Simulation summary

PET-OMAD-S (machine-learned potential) predicts that Al3PAs2 in I-4m2 has an elastic constant C44 of 49.09 GPa, a νH of 0.279, a calculated Vickers hardness (empirical relation) of 5.655 GPa, an isotropic aggregate VP of 6.093 km s⁻¹, a transverse sound velocity vt of the polycrystalline aggregate of 3.375 km s⁻¹ and a Debye temperature from elastic constants of 399.3 K.
PBE gives the (11-20) surface of CdHgS2 in R3m (10.5 Å film) a VBM depth below vacuum of 5.8 eV.
MEAM (force field) gives the (001) face of CoNiAl2 in P21 (4.6 Å thick) (remark: doubtful) a surface energy γ of 1.3 J m⁻².
PBE predicts that the (110) face of SrCa in P4/mmm (8.6 Å thick) has a calculated band-gap energy of 0.0 eV.
PBE predicts that AlAs (aluminium arsenide) in I-4m2 (ε_biaxial = +1.5%, strain plane (001)) has a lattice parameter along the a axis of 4.114 angstrom and a c-axis lattice parameter of 5.658 angstrom.
LDA predicts that a freestanding sheet of 2H-lead diiodide (1-layer-thick film) has an electron affinity (EA) of 4.2 eV.
PBE+D3 predicts that a freestanding sheet of CaCdBr4 in P2/m (3-layer stack) has a VBM depth below vacuum of 7.3 eV.
PBEsol gives Cs6OBrCl3 in R-3c a K0 of 12 GPa.
PBEsol gives NaFeAs (sodium iron arsenide) in P4/nmm (remark: doubtful) a DOS near EF (about ±0.2 eV) of 0.512 states/eV per atom.
PBEsol gives K3NbSe4 in R3c a formation energy of -1.1 eV per atom.
PBE predicts that MgLi in R-3m has a DOS near EF (about ±0.4 eV) of 0.414 states/eV per atom.
PBE+D3(BJ) gives NbWSe4 in C2/m a mean interlayer d-spacing of 6.290 angstrom.